Calculated properties

Within r²SCAN, Pb4S2SeTe (space group Cm, monoclinic) is found to have a lowest optical phonon frequency at Γ (imaginary shown as negative) of -28.53 cm-1.
Within MACE-MPA-0 (machine-learned potential), Hf2V2N3 (space group Imm2) is found to have a Voigt–Reuss–Hill shear modulus of 95.06 GPa, a Young's modulus (Voigt–Reuss–Hill average) of 249.0 GPa, a Hill-averaged Poisson ratio of 0.310, a polycrystalline longitudinal sound velocity of 5.808 km s⁻¹, a S-wave velocity of the polycrystalline material of 3.050 km s⁻¹ and a θD from elastic constants of 448.2 K.